amorphous SiO2 with a surface OH density of 4.1 nm⁻², band of the O-H stretch of weakly hydrogen-bonded OH bonded to Si (one mode per cell) at the reacting site before the step O-H* + (O)2Hf(C5H5)(NMe2)* → (O)3Hf(C5H5)* + HNMe2 (earlier: HfCp(NMe2)3 binds at O-H and loses NMe2 as HNMe2, then the grafted group loses NMe2 as HNMe2 to another O-H), simulation cell of 1.5 nm² / r2SCAN+rVV10 (remark: such values missed their lab check in r2SCAN+rVV10; one small patch, and a learned potential made the glass) / harmonic vibrational wavenumber ν̃ 3761 cm⁻¹ / harmonic frequency of the deuterated isotopologue (D replacing H) 2738 cm⁻¹